Computed values

Calculations on Be_Ga at the (111) intrinsic stacking fault in gallium nitride (GaN) (F-43m) (charge state -1) with r2SCAN (remark: not checked against measurements) yield a dopant segregation energy at the site closest to the fault plane, taken from the side of the polar fault with the lower dopant energy, negative values meaning segregation is favored of 0.096 eV and a minimum segregation energy over sites near the planar fault, for the side of the polar fault on which the defect has the lower energy, negative if bound to the fault of 0.000 eV.

With r2SCAN ΔSCF on r2SCAN+rVV10 geometries, we obtain for a C atom (in a molecule with no bond to the surface; bonded to 2 H, O and C) of intact adsorbed EtOH on α-cristobalite SiO2(101) with 4.9 single silanols per nm² (coverage 0.61 per nm²) (remark: its lab check passed, but had no case like this) a C 1s core-electron binding energy (CEBE) from the adsorbate-free substrate's vacuum level on a scale anchored to one measured line of 292.60 eV.

Calculations on a surface Mo atom (bonded to O and 10 Mo, and to C of the adsorbate; 1.0 Å below the adsorbate-free surface's top heavy atom) beside reacted ZnEt2 (split into C2H5Zn (on Mo) and C2H5 (on Mo)) on O-covered Mo(110) (0.50 ML, threefold sites, 2×1) (adsorbed at an areal density of 0.89/nm²) with r2SCAN+rVV10 (remark: other products may be lower) yield a Mo-O bond distance of 2.07 Å, a shortest Mo–Mo bond of 2.57 Å, a maximum Mo–Mo bond length of 3.26 Å and a surface–adsorbate Mo–C bond length of 2.26 Å.

Calculations on the point defect Al(C) in cubic diamond (carbon) (charge -1, defect conc. 1E20 cm-3, w/o free-carrier scattering) with PBEsol (partly with r2SCAN force constants) + T-matrix and Boltzmann transport (remark: the same calculation in r2SCAN missed its lab check on dopants that give free carriers) yield a lattice thermal conductivity reduction at room temperature of 66 % and a 300 K thermal resistivity rise due to defects of 0.85 m K/kW.

Calculations on RbTe2O6 (Fd-3m) (DFT-r2SCAN optimised crystal structure) with r2SCAN + Boltzmann transport with a constant mean free path (remark: this method missed its lab check; its Fermi surface is small, so slight doping could change this greatly; the mean Hall coefficient's sign depends on the scattering that is assumed; the bands' parts of the mean Hall coefficient nearly cancel, so unequal scattering could change even its sign) yield an ordinary Hall coefficient R0 in the weak-field limit at 295 K (negative for electron-like carriers) of 44.9 ×10⁻¹⁰ m³/C.

Calculations on NH3 adsorbed on Ru(0001), with a quarter layer of O in hcp hollows (2×2) (coverage 0.99 per nm², intact) with RPBE (remark: not checked against measurements) yield an Ead (negative values indicate attraction to the surface) of -0.92 eV.

Calculations on the initial uptake of MoCl5 after the inhibitor 1,3-diisopropylimidazol-2-ylidene (100 Pa; a full layer wherever it stays) on bare W(110) versus amorphous Si3N4 with 4.3 NH2 and 4.3 NH per nm² (precursor at 10 Pa) with transition-state theory on optB88-vdW//r2SCAN+rVV10 (no better than guessing on published processes) (remark: r2SCAN+rVV10 missed its lab check on sticking probabilities; first steps on ideal surfaces, not a film's selectivity; one patch of a glass that a learned potential made; the slab has a lower form; this approach missed its lab check on selectivity; uptake on Si3N4 may be too high; uptake on W(110) may be too high) yield a log10 of the W(110)/Si3N4 uptake rate ratio at 250 °C of 0.0, a log10 of the W(110)/Si3N4 uptake rate ratio at 400 °C of 0.0 and a log10 of the W(110)/Si3N4 uptake rate ratio at 550 °C of 0.4.

Calculations on the reaction Mg* + 2 Cl* + en(g) → Mg vacancy + MgCl2(en)(g) (en = ethylenediamine) at a top Mg atom (originally bonded to 5 Cl) on (10-14) surface of MgCl2 (lateral cell area of 1.56 nm²) with ωB97M-V//r2SCAN+rVV10 (remark: not checked against measurements) yield an overall energy of reaction per atom etched of 1.13 eV.

With rev-vdW-DF2, we obtain for AlF adsorbed on Al-terminated Al3Ta(110) (remark: this method missed its lab check) an adsorption energy, with more negative values meaning stronger binding of -1.27 eV and a formation energy (reference species: Al(s), HF(g), H2(g)) of -1.22 eV.

With PBEsol, we obtain for La5Ru2 (C2/c) (r²SCAN geometry, b < c < a setting) a resistivity-mean free path product ρλ in the constant-λ approximation (from the orientationally averaged conductivity) of 28.9 ×10⁻¹⁶ Ω m².

With transition-state theory on r2SCAN+rVV10, we obtain for bis(tert-butylimido)bis(dimethylamido)molybdenum adsorbed on a full inhibitor layer of butylphosphonic acid (bound by BuPO3H2 → PC4H10O3* + ½ H2; 5.4 per nm²), less one molecule per cell, on bare W(110) (1.48 nm² cell) (remark: not checked against measurements; the reference layer relaxed to a lower form; with estimated vibrations) a log10 of the first-order rate constant for molecular desorption in s⁻¹ at 150 °C of 12.9.

With r2SCAN ΔSCF on r2SCAN+rVV10 geometries, we obtain for a surface Ti atom (bonded to 7 Si, and to F of the adsorbate; level with the adsorbate-free surface's top heavy atom) beside intact adsorbed SiF4 on bare C54-TiSi2(001) (coverage 0.64 per nm²) (remark: its lab check passed, but had no case like this; the thin slab distorts; the surface is metastable, as it has a lower form; a bond of the surface opens) a XPS chemical shift of Ti 2p3/2 from the substrate component of 0.77 eV, an initial-state Ti 2p3/2 chemical shift referenced to the substrate signal of 1.15 eV and a final-state component of the Ti 2p3/2 CLS (referenced to the substrate line) of -0.38 eV.